Computed values

Q: What does r2SCAN with semicore states give for an O atom (bonded to 2 Ga and 1 Zn at 1.83 to 2.08 Å) in low-density non-crystalline InGaZnO₄ (mass density 5.24 g/cm³) (melt-quench model no. 7, without defects) (remark: such values missed their lab check; a learned potential made the glass)?
A: The quadrupole coupling C_Q of ¹⁷O is 4.70 MHz.